Simulation summary

O4 Pb3 Sr1 (space group I4mm, No. 107) | LDA (remark: doubtful: it relaxed to a cell whose proportions differ from the given one's by over 8%) | enthalpy of formation: -1.7 eV/atom
Re1 S3 Se1 Ti1 (space group P3m1, No. 156) | rVV10 | enthalpy of formation: -0.8 eV/atom
Al2 As2 In1 N1 (space group P3m1, No. 156) | PBEsol+D3(BJ) | enthalpy of formation: -0.3 eV/atom
Na2 Pt3 Te4 (space group Fmmm, No. 69) | PBEsol | enthalpy of formation: -0.4 eV/atom
Pb3Hg3SeTe5 (space group Pmm2) | PET-OMat-S+D3(BJ) (machine-learned potential) | enthalpy of formation: -0.1 eV/atom
O5 Sc2 Sn1 (space group Cmc2$_{1}$, No. 36) | PBEsol | enthalpy of formation: -2.8 eV/atom
Ta2NbPt (space group P4/mmm) | PBEsol | enthalpy of formation: -0.3 eV/atom
Hg2 Li1 Se4 Tl1 (space group I-42m, No. 121) | PBEsol | enthalpy of formation: -0.4 eV/atom